{"formula": "hexagonal WRe3Ru2B9", "sg": "P6_3mc", "xc": "r²SCAN", "density [g/cm³]": 11.98, "energy above competing phases [meV/atom]": 44, "cohesive energy [eV/atom]": 6.97, "states at Fermi level [per eV per atom]": 0.27}
{"formula": "Nb2Ge", "sg": "Pmmn", "xc": "r²SCAN", "density [g/cm³]": 8.34, "energy above competing phases [meV/atom]": 78, "cohesive energy [eV/atom]": 6.01, "states at Fermi level [per eV per atom]": 0.52}
{"formula": "trigonal LiIn4Se5", "sg": "P-3m1", "xc": "r²SCAN", "density [g/cm³]": 4.93, "energy above competing phases [meV/atom]": 40, "cohesive energy [eV/atom]": 3.17}
{"formula": "rhombohedral PtSn3Se4S4", "sg": "R-3m", "xc": "r2SCAN+rVV10", "density [g/cm³]": 5.78, "energy above competing phases [meV/atom]": 25, "cohesive energy [eV/atom]": 3.77}